{"formula": "Sr₂Ir₃O₈(100) surface", "sg": "C2/m", "xc": "r2SCAN", "specific surface energy [J m⁻²]": 0.9}
{"formula": "AlAsTe₃", "sg": "R3m", "xc": "HSEsol", "net magnetic moment μ [μ_B/atom]": 0.0}